Calculated properties

alpha-Al2O3 (R-3c, #167), Zn_{Al}-C_{Al} associate, most stable geometry for each charge state by DD-r2SCAN (remark: its two charges lie on unlike sites or axes; not checked against measurements) => (+/0) charge transition level above the VBM 2.14 eV, dε(+1/0)/dP, referenced to the VBM -7 meV/GPa, d[EC − ε(+1/0)]/dP 58 meV/GPa
polar orthorhombic HfO2 (space group 29) with cation-site Tm at 6.25% and compensating O vacancies on 1.56% of the O sublattice, zero stress, single Hf30Tm2O63 SQS, single domain, axis 1 ∥ long axis, axis 3 ∥ P (fluorite reference) by r2SCAN+rVV10 (remark: not checked against measurements) => elastic stiffness constant C11 392 GPa, elastic stiffness constant C22 400 GPa, elastic stiffness constant C33 395 GPa, elastic stiffness constant C23 131 GPa, elastic stiffness constant C13 120 GPa, elastic stiffness constant C12 155 GPa
hydroxylated (001) surface of anatase TiO2 with 4.7 terminal OH groups per nm², N atom (in C4H13N2Si; bonded to 2 C and Si) of the adsorbed product of the step O-H* + SiH(NMe2)3 → O-SiH(NMe2)2* + HNMe2, surface coverage 0.78 nm⁻² by r2SCAN+rVV10 (remark: the real surface's full reconstruction is left out; the product may have lower forms) => N-C bond distance 1.45 Å, N-Si bond distance 1.70 Å, perpendicular height above the outermost heavy atom of the adsorbate-free substrate 2.7 Å
InAl3P4 (P-43m, #215), Pt_{i} center, ordered alloy by DD-RSH-CAM => distance between Pt and its nearest neighbor P in the +2 charge state 2.15 Å, distance between Pt and its nearest neighbor P in the +1 charge state 2.22 Å, distance between Pt and its nearest neighbor P in the 0 charge state 2.30 Å
reaction 6 Ni(s) + Si2H6(g) → 2 Ni3Si(s) + 3 H2(g) by RPBE//rev-vdW-DF2 (remark: not checked against measurements) => electronic contribution to the reaction energy -3.56 eV, Gibbs free energy of reaction at 200 °C and 1 bar partial pressure of each gas -4.58 eV, Gibbs free energy of reaction at 300 °C and 1 bar partial pressure of each gas -4.77 eV, Gibbs free energy of reaction at 400 °C and 1 bar partial pressure of each gas -4.97 eV
second transition state in the aqueous cleavage of the Al-N bond of AlCl2(H2O)-NHAl(OH)2(H2O) (a cluster model of AlN) by H2O2 (keeping its O-O bond), 3 further explicit waters, etchant at 1 mol/L, a path on which the metal first binds the new group; at this point: Al-N breaks by ωB97M-V/SMD//B3LYP-D4 => Wiberg bond index (WBI) for the Al-N bond to the departing group 0.09, charge of the central Al in Knizia's intrinsic atomic orbital scheme 1.21 e, net atomic charge of the leaving N from IAO population analysis -1.08 e
periclase (MgO), Re_{Mg} center, total spin moment of 2 μB in the +3 charge state and 3 μB in the +2 charge state by HISS (remark: the carrier changes its orbital on the way; from an extrapolated curve; such barriers missed their lab check, and real ones can be far lower) => classical activation energy for hole capture at charge +2, from the CC diagram 0.01 eV
zinc-blende ZnS (F-43m), Ag on Zn's site next to Cl on S's site, charge 0, atom: S with 3 Zn at 2.28 to 2.30 Å and 1 Ag at 2.44 Å, 2.4 Å from the defect by PBEsol ΔSCF on r2SCAN geometries (remark: such values missed their lab check, which had only other elements) => S 2p core-level shift relative to the perfect crystal -0.37 eV
SiO2 on strained Si0.75Ge0.25(001) lattice-matched in plane to Si, Si atom (bonded to 2 Si at 2.35 Å and 1 Ge at 2.55 Å; 2.0 Å from the defect's centre; 7.9 Å into the Si0.75Ge0.25 from the interface) at a Si vacancy (charge 0; 8.9 Å into the Si0.75Ge0.25 from the interface) in a stack by HSE06 ΔSCF (remark: atoms' shifts narrowly missed their lab check; one small model of the interface; the alloy is an ordered stand-in; the frozen core made Si's shifts 12% too large in test molecules; not converged with the cell's size) => Si 2p CLS vs. the same atom with the defect absent 0.01 eV
OsAl (Pm-3m, #221), vacancy-mediated migration of silicon, starting from Si_Os + V_Os, lowest-energy pair with Si moved to the Al site by PBEsol on r2SCAN geometries (remark: the same calculation in r2SCAN missed its lab check; an upper bound) => diffusion activation energy at constant vacancy concentration 1.66 eV
Cu substituting for Ga near the a-Al2O3/a-InGa3Zn2O8 interface, a-InGa3Zn2O8 side, 0.4 Å from interface 1, site with 4 O nearest neighbors by HISS (remark: one site in one model; includes a wider rearrangement of the stack; involves a charge at which the stack's own anions bond to each other; not converged with the cell's size; an unsure charge correction; a broken-symmetry spin state; its depth differs with its charge) => U_eff = E(q+1) + E(q−1) − 2E(q) at q = +3 -3.02 eV
zinc-blende SiGe (F-43m), Sn on Ge's site next to interstitial F, an ordered alloy, charge -1, C3v symmetry, local vibrational mode: the 3rd highest of 3, 2-fold degenerate, in a phonon gap by r2SCAN (remark: may depend on the cell's size and k-points) => fraction of the mode's kinetic energy localized on the defect's F atom 0.71, squared amplitude of the normalized mass-weighted eigenvector on a Ge atom close to the defect 0.04
gaseous GeCl2(NEtMe), name: dichloro(ethylmethylamido)germanium by binary-encounter-Bethe (BEB) theory on G0W0 levels//ωB97X-D3(BJ) (remark: not checked against measurements) => total electron-impact ionization cross section at 10 eV 0.219 Å², total electron-impact ionization cross section at 12 eV 0.822 Å², total electron-impact ionization cross section at 15 eV 3.29 Å², total electron-impact ionization cross section at 20 eV 8.29 Å², total electron-impact ionization cross section at 30 eV 15.3 Å², total electron-impact ionization cross section at 50 eV 20.7 Å²
NbSi2 (P6222), Mn migration by the interstitial mechanism by r2SCAN => Bader charge on Mn at the saddle point -0.32 e, magnetic moment of Mn at the transition state 1.92 μ_B, V_rel (saddle point) 16.5 Å³, shortest Mn–Si separation in the transition-state geometry 2.11 Å, shortest Mn–Nb separation in the transition-state geometry 2.42 Å
Al2SbAs (P-4m2, #115), I_{Sb} center, ordered alloy by DD-RSH-CAM => distance between I and its nearest neighbor Al in the 0 charge state 2.63 Å, off-center distance of the I dopant, charge state 0 0.84 Å
stibnite Sb2S3, Rh_{Sb} center, 4c Wyckoff site, 5 S neighbors, mean distance 2.70 Å by r2SCAN+rVV10 (remark: this charge state isn't settled) => distance between Rh and its nearest neighbor S in the +2 charge state 2.24 Å, off-center distance of the Rh dopant, charge state +2 0.45 Å, distance between Rh and its nearest neighbor S in the +1 charge state 2.25 Å, off-center distance of the Rh dopant, charge state +1 0.36 Å, distance between Rh and its nearest neighbor S in the 0 charge state 2.25 Å, off-center distance of the Rh dopant, charge state 0 0.33 Å